L12 ScPt3 (111) [#221] was studied in r2SCAN, where its vacuum work function equals 4.85 eV. Within r2SCAN, Ir1 Ta8 (301) [#139] is found to have a vacuum work function of 4.71 eV. The (130) surface of Zr4GaC2 [Cmcm] was studied in r2SCAN, where its vacuum work function equals 3.73 eV. Within r2SCAN, the (103) surface of NdCoGaH [P4/nmm] is found to have a vacuum work function of 3.70 eV.